DFT-HSE06 gives Sc2HfPd3Ge3 (No. 38) a computed band gap of 0.0 eV. DFT-HSE06 gives Ti3Ta2Ru4Co (No. 99) a computed band gap of 0.0 eV. DFT-HSE06 gives the (11-20) face of AgTlO2 (No. 166) (5.1 Å slab) a computed band gap of 1.4 eV. DFT-r2SCAN predicts that Sr2CaV2O7 (No. 38) has a computed band gap of 0.0 eV.